r2SCAN ΔSCF on r2SCAN+rVV10 geometries gives a Mo atom (bonded to 6 C, and to Pd of the surface) of intact adsorbed Mo(CO)6 on adsorbate-free Pd (111) facet (0.95 nm⁻² coverage) (remark: not checked against measurements; at best metastable, as a reacted form is lower; less sure for a transition metal in a compound) a vacuum-referenced Mo 3d5/2 binding-energy shift from Mo bonded to 6 C in gas-phase molybdenum hexacarbonyl (using the adsorbate-free surface's work function) of -1.76 eV, an initial-state part of the Mo 3d5/2 shift (relative to Mo bonded to 6 C in gaseous hexacarbonylmolybdenum, after adding the adsorbate-free surface's work function) of 0.77 eV and a final-state (screening) part of the Mo 3d5/2 shift (relative to Mo bonded to 6 C in gaseous hexacarbonylmolybdenum, after adding the adsorbate-free surface's work function) of -2.53 eV. HSE06 ΔSCF on r2SCAN+rVV10 geometries predicts that a Mo atom (in a molecule with no bond to the surface; bonded to 4 N) of intact adsorbed Mo(NtBu)2(NMe2)2 on β-Si3N4 (0001) facet functionalized with NH2 at 6.0/nm² and NH at 6.0/nm² (0.67 nm⁻² coverage) (remark: not checked against measurements; less sure for a transition metal in a compound) has a core-level Mo 3d5/2 binding-energy shift (relative to Mo bonded to 4 N in gaseous Mo(NtBu)2(NMe2)2) of -0.50 eV.